Calculated properties

Crystal	Symmetry	Case	Theory	Result
TaNb<sub>2</sub>C<sub>3</sub>	C2/m, no. 12	-	r²SCAN+DMFT at 600 K with a fixed double counting, paramagnetic	paramagnetic DMFT band gap 0.0 eV; effective mass enhancement from dynamical mean-field theory 1.04; Sommerfeld coefficient γ per formula unit from DMFT 4.2 mJ/(mol K²); max. local √⟨m_z²⟩ (DMFT) 1.64 Bohr magnetons; largest long-lived local moment along one axis in paramagnetic DMFT 0.08 Bohr magnetons
B<sub>8</sub>O<sub>3</sub>S<sub>6</sub>	C2, no. 5	-	HSE06+D3	K<sub>HSE06</sub> 44 GPa; shear modulus (HSE06) 31 GPa; E (HSE06) 76 GPa
Ag<sub>2</sub>Pd<sub>3</sub>S<sub>4</sub>	P2<sub>1</sub>/c, no. 14	-	DFT-r2SCAN	total magnetic moment per atom 0.00 μB/atom
Cr3Ni3Pd	Cmcm	no spin	DFT-r2SCAN	ΔH<sub>f</sub> 0.24 eV per atom
Pt<sub>8</sub>ReO<sub>4</sub>(PO<sub>4</sub>)(SO<sub>4</sub>)<sub>6</sub>	P-4, no. 81	-	DFT-r2SCAN	bulk elastic modulus 33 GPa
ZrVTe<sub>4</sub>	P-1, no. 2	-	r²SCAN+rVV10	V/N 29.3 Å³/atom
Pb2Ta2O7	Cmc21	-	DFT-HSE06	calculated smallest valence-to-conduction band separation at the same k-point 4.20 eV; calculated energy gap including spin-orbit interaction 3.87 eV
Fe<sub>21</sub>Ga<sub>7</sub>O<sub>40</sub>	C2, no. 5	-	r²SCAN+U	ΔH<sub>f</sub> -1.77 eV per atom